First-principles data

Task: estimate the r2SCAN result for AgMoO2(AsO4) (Pnma).
Answer: atomic volume 13.9 A^3/atom

Task: estimate the r2SCAN result for hexagonal Hf2Zr3Sb3Se (P6_3/mcm).
Answer: atomic volume 21.2 A^3/atom

Task: estimate the r2SCAN result for LiMgAgSn (F-43m).
Answer: atomic volume 19.2 A^3/atom

Task: estimate the r2SCAN+rVV10 result for trigonal CaIn5N2 (P-3m1).
Answer: atomic volume 20.0 A^3/atom